DFT results

- beta-molybdenum diboride (#166): r²SCAN+rVV10 ρ 7.16 g/cm3, energy relative to competing phases -56 meV/atom, cohesive energy (E$_{coh}$) 6.66 eV/atom, DOS(E$_F$) 0.30 per eV per atom; vs measured: density 7.12 g/cm³ (rhomb); MoB2 (phase not stated): cohesive energy 446.1 kcal/mol, or 6.448 eV per atom (derived from formation enthalpy at 298 K)
- Nb2HSe4 (P-6m2): DFT-r2SCAN ρ 5.85 g/cm3, energy relative to competing phases -62 meV/atom, cohesive energy (E$_{coh}$) 4.54 eV/atom, DOS(E$_F$) 0.14 per eV per atom
- CsSe$_2$Y (#194): DFT-r2SCAN ρ 4.85 g/cm3, energy relative to competing phases -81 meV/atom, cohesive energy (E$_{coh}$) 4.50 eV/atom
- Cl$_6$CoIr (#15): r²SCAN+rVV10 ρ 4.60 g/cm3, energy relative to competing phases -1 meV/atom, cohesive energy (E$_{coh}$) 3.42 eV/atom
- Pd$_2$TlTm$_3$Y$_2$ (#121): DFT-r2SCAN ρ 9.08 g/cm3, energy relative to competing phases 29 meV/atom, DOS(E$_F$) 0.91 per eV per atom
- AcB$_4$Ir$_4$ (#86): DFT-r2SCAN ρ 14.28 g/cm3, cohesive energy (E$_{coh}$) 6.89 eV/atom, DOS(E$_F$) 0.268 per eV per atom
- NiTh (#62): DFT-r2SCAN ρ 11.27 g/cm3, energy relative to competing phases -8 meV/atom, cohesive energy (E$_{coh}$) 5.68 eV/atom, DOS(E$_F$) 0.79 per eV per atom
- GaI$_2$K (#63): r²SCAN+rVV10 ρ 4.00 g/cm3, energy relative to competing phases 109 meV/atom, cohesive energy (E$_{coh}$) 2.66 eV/atom
- CuSb2Se4 (P3m1): DFT-PBE ρ 5.57 g/cm3, energy relative to competing phases 36 meV/atom, cohesive energy (E$_{coh}$) 2.96 eV/atom, DOS(E$_F$) 0.64 per eV per atom
- BaO$_5$Os (#8): r²SCAN+rVV10 ρ 6.21 g/cm3, energy relative to competing phases 59 meV/atom, cohesive energy (E$_{coh}$) 5.29 eV/atom
- B$_2$Ir$_3$Pa (#191): DFT-PBEsol ρ 17.28 g/cm3, DOS(E$_F$) 0.54 per eV per atom
- K$_2$Si$_4$O$_9$ (potassium tetrasilicate) (#5): DFT-r2SCAN ρ 2.31 g/cm3, energy relative to competing phases 20 meV/atom, cohesive energy (E$_{coh}$) 5.90 eV/atom; vs measured: K2Si4O9 (phase not stated): density 2.335 g/cm³
- Na$_2$S$_3$Sn$_2$ (#15): r²SCAN+rVV10 ρ 3.55 g/cm3, energy relative to competing phases 10 meV/atom, cohesive energy (E$_{coh}$) 3.52 eV/atom
- melilite-type Ca$_2$Ge$_2$O$_7$Zn: r²SCAN+rVV10 ρ 4.15 g/cm3, energy relative to competing phases 43 meV/atom, cohesive energy (E$_{coh}$) 5.25 eV/atom
- NO$_4$PSr$_3$ (#9): DFT-r2SCAN ρ 4.82 g/cm3, energy relative to competing phases 21 meV/atom, cohesive energy (E$_{coh}$) 5.46 eV/atom
- BaBr$_4$Zn (#52): r²SCAN+rVV10 ρ 4.46 g/cm3, energy relative to competing phases 2 meV/atom, cohesive energy (E$_{coh}$) 3.42 eV/atom